Simulation summary

## AgSe4Sn3 (Cmmm, No. 65)
r2SCAN+rVV10 results
volume: 24.7 Å³/atom